HSEsol predicts that NiCo4Fe5 [P4/m, #83] has a density of states N(E) averaged over approximately E_F ± 0.2 eV of 0.292 states/eV per atom, a spin polarization near the Fermi level of -23.16 % and a maximum site-projected spin moment of 3.369 μ_B. mBEEF gives the (010) facet of In4Au3Sb2 [Immm, #71] (4.7 Å film) (remark: doubtful) a density of states N(E) averaged over approximately E_F ± 0.2 eV of 0.350 states/eV per atom. DFT-HSE06 predicts that a (010) thin film of AuPdCa2 (about 9 Å thick (on the ordered crystal's own axes), with Pt for the outermost Au) has a density of states N(E) averaged over approximately E_F ± 0.2 eV of 0.267 states/eV per atom. HISS gives the (100) surface of In2GaTe2Se [I4mm] (6.3 Å film) a density of states N(E) averaged over approximately E_F ± 0.2 eV of 0.199 states/eV per atom. r2SCAN+D3(BJ)-ATM gives the (001) facet of AuLa [Pnma, #62] (11.8 Å film) a density of states N(E) averaged over approximately E_F ± 0.2 eV of 1.043 states/eV per atom. DFT-r2SCAN gives the (110) facet of NbTa2TiC4 [P4mm, #99] (6.6 Å film) (remark: doubtful) a density of states N(E) averaged over approximately E_F ± 0.2 eV of 0.232 states/eV per atom. TM gives the (100) surface of MgPd2 [Pnma] (10.9 Å film) a density of states N(E) averaged over approximately E_F ± 0.2 eV of 0.467 states/eV per atom. DFT-r2SCAN predicts that the (001) facet of Ni2PtCo3 [I41/amd, #141] (15.8 Å film) has a density of states N(E) averaged over approximately E_F ± 0.2 eV of 0.806 states/eV per atom, a spin polarization near the Fermi level of -64.83 % and a maximum site-projected spin moment of 2.186 μ_B. r2SCAN+SOC gives the (001) facet of In3Se2S2 [C2/m, #12] (6.6 Å film) a density of states N(E) averaged over approximately E_F ± 0.2 eV of 0.257 states/eV per atom. HSE12s gives the (101) facet of RhLaAsF [P4/nmm, #129] (10.9 Å film) a density of states N(E) averaged over approximately E_F ± 0.2 eV of 0.243 states/eV per atom. DFT-PBEsol gives the (001) facet of B1 UAs (17.1 Å film) a density of states N(E) averaged over approximately E_F ± 0.2 eV of 2.898 states/eV per atom, a spin polarization near the Fermi level of 75.92 % and a maximum site-projected spin moment of 2.002 μ_B. HSE12s predicts that the (10-10) surface of NbMnAs [P-62m] (11.1 Å film) (remark: not the ground state) has a density of states N(E) averaged over approximately E_F ± 0.2 eV of 0.387 states/eV per atom, a spin polarization near the Fermi level of 14.30 % and a maximum site-projected spin moment of 4.178 μ_B.